formula	symmetry	system	method	remark	result
NbSi2	P6222	K migration by the vacancy mechanism, on Si's site, paired with a vacancy of Si	r2SCAN meta-GGA	-	Bader charge of K (at the transition state) 0.48 e; magnetic moment of K (at the transition state) 0 μB; relaxation volume (at the transition state) 14.4 Å³; shortest K-Nb distance (at the transition state) 2.70 Å; shortest K-Si distance (at the transition state) 2.77 Å
added K atom in a-W64B20N16	-	relaxed from the largest voids, site-averaged	r2SCAN meta-GGA	a learned potential made the glass	Bader charge of K (at rest) 0.60 e; Bader volume of K (at rest) 13.2 Å³; magnetic moment of K (at rest) 0 μB; distance from K to its nearest atom (at rest) 2.40 Å
an extra K atom in amorphous Ta4N	-	relaxed from the largest voids, mean over sites	r2SCAN meta-GGA	a learned potential made the glass	Bader charge of K (at the easiest hop's saddle) 0.46 e; Bader volume of K (at the easiest hop's saddle) 14.1 Å³; magnetic moment of K (at the easiest hop's saddle) 0 μB; distance from K to its nearest atom (at the easiest hop's saddle) 2.50 Å
Mo	Im-3m	substitutional potassium dopant (K_Mo)	r2SCAN meta-GGA	-	Bader charge of K 0.39 e; magnetic moment of K 0 μB; relaxation volume 6.3 Å³; shortest K-Mo distance 2.81 Å